First-principles data

Q: What does optB88-vdW//rev-vdW-DF2 give for CO$_{2}$* → CO* + O* on Ir(111) at a CO precoverage of 3.9 nm⁻² (A = 1.03 nm²) (remark: not checked against measurements)?
A: The energy change of the surface reaction, each species adsorbed on its own is -0.45 eV.

Q: What does r²SCAN+rVV10//rev-vdW-DF2 give for Pt(CH$_{3}$)_ads → Pt_ads + CH$_{3}$_ads on platinum (111) (remark: this method puts whole depositions too far uphill)?
A: The energy change of the surface reaction, each species adsorbed on its own is 0.20 eV.

Task: estimate the optB88-vdW//rev-vdW-DF2 result for the reaction CHC* → CH* + C* on Al/Cu-terminated θ-CuAl2(101) (remark: not checked against measurements; the surface itself rearranges).
Answer: energy change of the surface reaction, each species adsorbed on its own 0.33 eV

Q: What does RPBE//r²SCAN+rVV10 give for the etch step Cl2(g) → Cl (on 1 O and 1 Ti) + Cl (on 1 Ti), with the surface's Ti-O parted (Cl2 breaking its Cl-Cl bond) on bare anatase TiO2(001) (1.28 nm² cell) (remark: not checked against measurements; the surface is metastable, as it has a lower form)?
A: The reaction energy referenced to the separated reactants is -0.32 eV.

Q: What does rev-vdW-DF2 give for SiCH3(ads) + H(ads) → CH4(ads) + Si(ads) on Si-terminated Mo5Si3(110) (remark: not checked against measurements)?
A: The energy change of the surface reaction, each species adsorbed on its own is 0.83 eV.

Task: estimate the optB88-vdW//rev-vdW-DF2 result for the dissociation of adsorbed SiH$_{4}$ into adsorbed SiH$_{3}$ and H on O-precovered Ru(10-15) (8.9 O atoms per nm²) (A = 1.35 nm²) (remark: not checked against measurements; the layer rearranges into a higher form than its reference, and a lower one may exist; it may split as it lands; the search may have missed a lower arrangement of the layer).
Answer: energy change of the surface reaction, each species adsorbed on its own -0.67 eV

Task: estimate the rev-vdW-DF2 result for the reaction Rh(C2H4)2(Cp)* → Rh(C2H4)(Cp)* + C2H4* on Rh(100) (remark: this method puts whole depositions too far uphill; an adsorbate's ring lies on the surface, and has nearly left its metal; a bond is so stretched that an adsorbate may be little more than its pieces; a pose with a barely broken bond is lower).
Answer: energy change of the surface reaction, each species adsorbed on its own -0.97 eV

Q: What does ωB97M-V//r²SCAN+rVV10 with a CCSD(T) cluster correction give for the reaction O-SiH2(NHtBu)* + OH → O-SiH(NHtBu)(OH)* + H (ligand's substitution by a radical; following O-H* + SiH2(NHtBu)2 → O-SiH2(NHtBu)* + tBuNH2; the grafted Si is bonded to one O of the surface) on hydroxylated (101) surface of α-cristobalite SiO$_{2}$, 4.9 OH nm⁻², all single silanols (surface supercell of 1.63 nm²) (remark: not checked against measurements; other bonds change too)?
A: The ΔE$_{rxn}$ from the separated reactants to the separated products is -0.06 eV.

Task: estimate the PBE0-D3(BJ) on r²SCAN+rVV10 geometries result for the reaction Si-CH3 + CH3OH → Si-OCH3 + CH4 of one molecule with one Si-CH3 bond in low-k organosilicate glass (SiCOH) with a 1:3 CH3:Si ratio (Si$_{30}$C$_{10}$O$_{55}$H$_{30}$ supercell) (at one typical 1.83 Å bond, attacked Si bonded to O at 1.61, 1.63, 1.65 Å and C at 1.83 Å, leaving C bonded to 3 H and 1 Si at 110°, 111° and 112° to the bond) (remark: the same calculation in r2SCAN+rVV10 missed its lab check on reaction energies; the glass is a bond-switching model).
Answer: final-state energy relative to the free reactant molecule and pristine glass (by-product in the gas phase, negative if exoergic) -1.13 eV

Task: estimate the r²SCAN+rVV10 result for the reaction H* + H* → H2(g) (recombinative desorption) at two bonded surface atoms (In-H and N-H) on otherwise clean (10-10)-oriented InN surface (surface supercell of 1.61 nm²) (remark: not checked against measurements).
Answer: overall reaction energy, products separated 1.98 eV, reaction energy with products still adsorbed 1.83 eV and desorption energy E$_{des}$ (gaseous product) 0.15 eV

Task: estimate the r²SCAN+rVV10//rev-vdW-DF2 result for the step NH$_{3}$* + Cl* → NH$_{2}$* + HCl* on Mo(321) with a preadsorbed Cl coverage of 7.2 nm⁻² (A = 1.11 nm²) (remark: not checked against measurements).
Answer: energy change of the surface reaction, each species adsorbed on its own 1.46 eV

Task: estimate the rev-vdW-DF2 result for the reaction Zr(CH3)2Cp2* → Zr(CH2)(CH3)Cp2* + H* on Al-terminated D023-ZrAl3(110) (remark: this method puts whole depositions too far uphill).
Answer: energy change of the surface reaction, each species adsorbed on its own -0.74 eV

Task: estimate the PBE0-D3(BJ) on r²SCAN+rVV10 geometries result for the reaction S-S + NH3 → S-NH2 + H-S of one molecule with one S-S bond in GeS$_{2}$ glass (lowest located in a site search for this bond type) (remark: the same calculation in r2SCAN+rVV10 missed its lab check on reaction energies; a learned potential made the glass).
Answer: E(product) − E(empty glass) − E(free molecule) -0.48 eV

Q: What does HSE06-D3(BJ)//r²SCAN+rVV10 give for the etch step (*Si)2(*SiH)SiH + F2(g) → (*Si)(*SiH)SiHF + *SiF (F2 breaking the Si-Si back bond; doped with P; P in place of a subsurface Si, two bonds from the site) on Si(100)-(2×1), with one H on each dimer atom (1.18 nm² cell) (remark: not checked against measurements; a state is metallic, and so sensitive to the k-mesh; for very heavy doping, and the dopant's effect is uncertain by about 0.1 eV; its electronic state is in doubt)?
A: The ΔE$_{rxn}$ from isolated reactants to product is -6.60 eV.

Q: What does RPBE//rev-vdW-DF2 give for the surface reaction NO(a) → N(a) + O(a) on Si-terminated HfSi(210), indexed with b < c < a (remark: not checked against measurements)?
A: The energy change of the surface reaction, each species adsorbed on its own is -2.92 eV.

Q: What does rev-vdW-DF2 give for the breakup of surface-bound HfNF into an adsorbed HfN fragment and one fluorine adatom on the hafnium/nitrogen-terminated (100) face of HfN (remark: this method puts whole depositions too far uphill)?
A: The energy change of the surface reaction, each species adsorbed on its own is 0.40 eV.